Computed values

Formula & Space group & Case & Method & Remark & Result & expt. \\
\hline
BaZnOS & Pca21 & (100) surface, 12.5 Å film & sX-LDA & - & calculated band gap 2.72 eV & bulk BaZnOS (orthorhombic): band gap = 3.9 eV \\
Hf4InTe8 & R-3m & neutral Hf vacancy (site 1 of 2), 26-atom cell, from the pure elements & PBEsol & doubtful & defect formation energy 2.43 eV & - \\
Zn$_{2}$AuTa & Cmmm & - & r²SCAN & - & elastic Debye temperature 265.7 K & - \\
ZnMo$_{3}$ & Pm$\bar{3}$n & O$_{i}^{0}$ center, 32 atoms/cell & HSE06 & - & density of states within about 0.4 eV of the Fermi level 0.464 states/eV per atom & - \\
BeP$_{2}$ & C2/c & Cl$_{P}$ center (site 1 of 5), sublattice concentration 1/48 & TASK & doubtful: the moment doesn't fit the electron count, so bands are partly filled on this k-mesh & calculated gap between filled and empty levels 0.000 eV & - \\
SnAg$_{2}$S$_{2}$Te & Cmc2$_{1}$ & - & PBEsol & - & lattice constant a 12.29 Å; lattice constant b 7.294 Å; lattice constant c 7.016 Å; density 5.559 g/cm³; mean distance to the nearest neighbour 2.496 Å; mean distance from Ag to its 4 nearest neighbours 2.571 Å & - \\
In$_{7}$CdSe$_{8}$ & Pm & dopant pair: middle & r2SCAN+D3(BJ) & - & interaction energy of the pair (negative for attraction) 0.141 eV & - \\
BaPd2Ag4 & I4/mmm & neutral Ba vacancy, 28-atom cell & PBEsol & - & density of states within about 0.4 eV of the Fermi level 0.393 states/eV per atom & - \\
Cs$_{3}$HSe$_{2}$O$_{8}$ phase III & - & P$_{O}$ center (site 2 of 3), P doping level: 12.5% & HSE06 & - & calculated widest gap near the Fermi level 2.450 eV; calculated gap between filled and empty levels 2.450 eV; net spin moment of the cell 1 μB & - \\
PbAgCs$_{2}$Cl$_{6}$ & I4/m & Ag$_{Pb}^{0}$ center, 40 atoms/cell & HSE06 & - & density of states within about 0.4 eV of the Fermi level 0.168 states/eV per atom & - \\
rutile (TiO$_{2}$) & - & - & LDA & doubtful: it includes the strain energy of another functional's geometry & energy of formation -3.53 eV/atom & formation enthalpy = -945 kJ/mol (rutile, 298.15 K) \\
Ga$_{3}$NPAs & Imm2 & (010)-oriented surface, 7.4 Å thick film & HSEsol & doubtful: it includes the strain energy of another functional's geometry & surface energy 0.74 J/m2 & - \\
AlFe$_{3}$Y$_{2}$ & P6$_{3}$/mmc & (10$\bar{1}$0)-oriented surface, 4.5 Å thick film & vdW-DF2 & - & net moment 0.91 μB/atom & - \\
Au$_{2}$Sr$_{2}$Ba$_{2}$O & I4/mmm & - & TM & doubtful: it includes the strain energy of another functional's geometry & energy of mixing from Ba4Au2O and Sr4Au2O in the I4/mmm structure 69.53 meV/atom & - \\
Ra$_{2}$GeO$_{4}$ & I4/mmm & (100)-oriented surface, 10.1 Å thick film & HISS & doubtful: it includes the strain energy of another functional's geometry & surface energy 0.93 J/m2 & - \\
V3W3Mo & P-1 & (100) surface, 9.2 Å film & LDA & doubtful: it includes the strain energy of another functional's geometry & surface energy 3.78 J/m2 & - \\
SnTi$_{3}$ & Pm$\bar{3}$m & Ta$_{Sn}$ center, sublattice concentration 1/8 & HISS & - & density of states within about 0.4 eV of the Fermi level 0.777 states/eV per atom & - \\
Al$_{9}$CoMo$_{2}$ & P1 & V$_{Al}^{0}$ center (site 5 of 5), 36 atoms/cell & HISS & - & density of states within about 0.4 eV of the Fermi level 0.315 states/eV per atom & - \\
Sc2In2GaN5 & R-3m & neutral Sc-on-In antisite, 30-atom cell & HSE06 & - & mean outward shift of the defect site's first shell of neighbours -0.036 Å; largest shift of a host atom 0.057 Å & - \\
Ta$_{3}$CaBa$_{4}$O$_{12}$ & Im$\bar{3}$m & - & r²SCAN & - & energy of formation -3.25 eV/atom & - \\
H2HgNCl & Pmma & sheet, 2 layers & r2SCAN+D3(BJ) & - & ionization energy 8.04 eV & - \\
Al$_{5}$InP$_{5}$Sb & Cm & V$_{P}^{0}$ center (site 3 of 5), 36 atoms/cell & LDA & doubtful: the k-mesh, or the interpolation on it, may be too coarse & net spin moment of the cell 0.440 μB; largest spin moment on one atom 0.031 μB & - \\
Ti4N3 & R-3m & (11-20) surface, 4.5 Å film & optPBE-vdW & - & work function 3.44 eV & - \\
Zr$_{3}$Hf$_{5}$Ti & P$\bar{6}$2m & - & OFR2 & - & volume 21.3 Å³/atom & - \\
Cd$_{2}$SPo & I$\bar{4}$2d & - & HSE06 & - & calculated band gap 0.74 eV & - \\
FeV$_{2}$S$_{4}$ & Pm & - & r²SCAN & - & volume 16.2 Å³/atom & - \\
BiAuPd$_{4}$Mg$_{2}$ & R$\bar{3}$m & - & PBEsol & - & volume 16.7 Å³/atom & - \\
MoEuO$_{4}$Cl & C2/m & V$_{Eu}^{0}$ center, 28 atoms/cell & PBEsol & - & mean outward shift of the defect site's first shell of neighbours -0.035 Å; largest shift of a host atom 2.236 Å & - \\
NbIr3 & Pm-3m & Zn substituting for Nb, 1 in 8 & PBEsol & - & density of states within about 0.4 eV of the Fermi level 0.537 states/eV per atom & - \\
PdCu$_{2}$GeSe$_{4}$ & I$\bar{4}$2m & As$_{Se}$ center, sublattice concentration 1/16 & BEEF-vdW & doubtful: it includes the strain energy of another functional's geometry & substitution energy 0.51 eV & - \\
VMo$_{3}$Se$_{7}$Te & Cm & 2D sheet, N = 2 layers & HSEsol & - & calculated band gap 0.00 eV & - \\
Pt$_{5}$MoV$_{4}$ & P4/mmm & - & HSE12 & - & calculated band gap 0.00 eV & - \\